Compound	Space group	Case	Functional	Remark	Result
molybdenum	Im-3m, #229	Au substituting for Mo at the unstable stacking fault for 1/2[1-11] slip on (110)	PBEsol on r2SCAN geometries	not checked against measurements	E_seg at the site nearest the fault plane, negative for binding -0.979 eV
silver	Fm-3m, #225	Li substituting for Ag at the unstable stacking fault for 1/6[11-2] slip on (111)	r2SCAN	not checked against measurements	E_seg at the site nearest the fault plane, negative for binding 0.000 eV; E_seg at the most stable site near the fault, negative for binding -0.001 eV; Δγ per 1% of sites (dilute random solution estimate) -0.4 mJ/m²
rhodium aluminide	Pm-3m, #221	substitutional Cr on the Al sublattice at an anti-phase boundary on (110), with a shift of 1/2[1-11], after sliding sideways from the ideal structure	r2SCAN	not checked against measurements	E_seg at the site nearest the fault plane, negative for binding 0.097 eV
silicon	Fd-3m, #227	Na_i at the (111) ESF, charge +1	HSE06 on r2SCAN geometries (VASP)	not checked against measurements	E_seg at the lowest-energy site in or beside the fault (negative means bound) -0.709 eV
copper	Fm-3m, #225	Ge_Cu at the (111) intrinsic stacking fault	r2SCAN	not checked against measurements	E_seg at the site nearest the fault plane, negative for binding -0.105 eV
SiC	F-43m	Zr on Si's site at the extrinsic stacking fault on (111), charge 0	HSE06 on r2SCAN geometries	not checked against measurements	E_seg at the site nearest the fault plane, negative for binding -0.224 eV
aluminum antimonide	F-43m, #216	Fe_Al at the (111) intrinsic stacking fault, charge 0	r2SCAN	not checked against measurements	E_seg at the site nearest the fault plane, negative for binding -0.010 eV; E_seg at the most stable site near the fault, negative for binding -0.015 eV; Δγ per 1% of sites (dilute random solution estimate) -0.3 mJ/m²
phosphorus replacing one titanium atom 1.0 Å below the silicon-terminated (021) face of C49-TiSi2	-	axes a < c < b, P relaxes off the site	RPBE on rescaled rev-vdW-DF2 geometries	the same calculation in rev-vdW-DF2 missed its lab check on pure metals; the real surface would probably be partly covered by its own adatoms; metastable, as the impurity lies lower away from the site; reference state: metastable, as a structure with a displaced host atom lies over 1 eV lower	energy of segregation from the corresponding site 4.5 Å deep to this site (negative if favorable) -1.83 eV
CoSi(100) slab with one Al atom substituted at the Co site 0.9 Å below its Co/Si-terminated surface	-	Al relaxes off the site	RPBE on rescaled rev-vdW-DF2 geometries	the same calculation in rev-vdW-DF2 missed its lab check on pure metals	energy of segregation from the corresponding site 4.3 Å deep to this site (negative if favorable) -0.80 eV
NiAl	Pm-3m	Ru on Ni's site at the antiphase boundary on (110), with a shift of 1/2[1-11], after sliding sideways from the ideal structure	PBEsol on r2SCAN geometries	not checked against measurements	E_seg at the site nearest the fault plane, negative for binding 0.162 eV; E_seg at the most stable site near the fault, negative for binding -0.047 eV
aluminum nitride	P63mc, #186	Sn_N at the (0001) I1 stacking fault, charge -1	HSE06 on r2SCAN geometries	not checked against measurements	dopant segregation energy at the site closest to the fault plane, taken from the side of the polar fault with the lower dopant energy, negative values meaning segregation is favored -0.286 eV
rhodium	Fm-3m, #225	rhodium vacancy at a coherent twin boundary with (111) as the twin plane	PBEsol on r2SCAN geometries	not checked against measurements	E_seg at the site nearest the fault plane, negative for binding -0.149 eV